compound, space group, method, result
TiNi4Pt, P6/mmm, r2SCAN + SOC, Ni orbital moment for magnetization along the c axis 0.032 Bohr magnetons; local orbital moment on Ni for spin quantisation along the a axis 0.033 Bohr magnetons
CrRh2Zn, Fm-3m, r2SCAN + SOC, Cr orbital moment for magnetization along the c axis -0.003 Bohr magnetons; local orbital moment on Cr for spin quantisation along the a axis -0.002 Bohr magnetons